[r2SCAN+rVV10] Pb2InGaTe5 [Pna21, no. 33]: magnetic moment = 0.0 μB per atom